DFT results

Ti solute at the Σ13(431)[-111] symmetric tilt grain boundary of fcc Cu, taking the place of copper atoms, 3.07 solute atoms per square nanometre
functional: r2SCAN
shortest Ti-Cu contact: 2.56 angstrom
net atomic charge of the Ti solute from Bader analysis: 1.43 e
expansion normal to the boundary relative to the clean boundary: 0.07 angstrom